Calculated properties

CrNi3Zn2 in P4/mmm, on the lattice of MoNi3Zn2 | HSE06 (remark: without LO-TO splitting) | highest zone-center phonon frequency 258 cm-1
Ga2AlP2Bi in I-4m2 | PBEsol (remark: without LO-TO splitting) | highest zone-center phonon frequency 404 cm-1
tetragonal intermetallic SrMgSn$_3$ in I$\bar{4}$m2 | SevenNet-0 (machine-learned potential) (remark: without LO-TO splitting) | highest zone-center phonon frequency 173 cm-1
rhombohedral ordered In$_{0.75}$Al$_{0.25}$P in R3m, +1.5% shear strain between [11-20] and [0001] | r2SCAN (remark: without LO-TO splitting) | highest zone-center phonon frequency 437 cm-1
cubic CTe$_2$ (carbon ditelluride) in Pa$\bar{3}$, at 6 GPa | rev-vdW-DF2 (remark: doubtful: the differences between the cells may be largely numerical noise or rounding; without LO-TO splitting) | highest zone-center phonon frequency 1077 cm-1
rhombohedral Ga$_5$In$_3$P$_2$As$_6$ in R3m, +1.6% biaxial strain in the (0001) plane | PBEsol (remark: without LO-TO splitting) | highest zone-center phonon frequency 344 cm-1
monoclinic PbSn$_2$GeSe$_2$Te$_2$ in Pm | r²SCAN+rVV10 (remark: without LO-TO splitting) | highest zone-center phonon frequency 194 cm-1
tetragonal cesium niobium fluoride (Cs$_2$NbF$_4$) in I4/mmm | r2SCAN (remark: without LO-TO splitting) | highest zone-center phonon frequency 447 cm-1